Within HSE06 ΔSCF on r²SCAN+rVV10 geometries, a surface O atom (bonded to 2 Hf, and to Zr of the adsorbate; 0.7 Å below the adsorbate-free surface's top heavy atom) beside the adsorbed product of the step O-H* + O-Zr(C5H5)(NMe2)2* → (O)2Zr(C5H5)(NMe2)* + HNMe2 (earlier: ZrCp(NMe2)3 binds at O-H and loses NMe2 as HNMe2) on hydroxylated monoclinic HfO2(-111), with 2.3 terminal OH and 2.3 bridging OH per nm² (coverage 0.76 per nm²) (remark: its lab check passed, but had no case like this; the product may have lower forms) is found to have a core-level O 1s binding energy (from the vacuum level of the adsorbate-free surface, calibrated to one measured line) of 534.71 eV and a core-level O 1s binding-energy shift (relative to the substrate's own line) of -0.48 eV.
A surface O atom (bonded to Si, and to Mo of the adsorbate; 0.4 Å below the adsorbate-free surface's top heavy atom) beside reacted Mo(NMe2)4 (inserted into a surface Si-O bond) on amorphous SiO2 with a surface fluorine density of 4.1 nm⁻² (surface concentration Γ = 0.69 nm⁻²) was studied in HSE06 ΔSCF on r²SCAN+rVV10 geometries (remark: its lab check passed, but had no case like this; one small patch, and a learned potential made the glass; the surface is metastable, as it has a lower form; other products may be lower), where its core-level O 1s binding energy (from the vacuum level of the adsorbate-free surface, calibrated to one measured line) equals 535.73 eV and its core-level O 1s binding-energy shift (relative to the substrate's own line) equals -3.07 eV.